First-principles data

Compound  Symmetry  Functional  Elastic Debye temperature [K]
tetragonal HfTiNi$_{8}$  P4/m  DFT-HSE06  347.6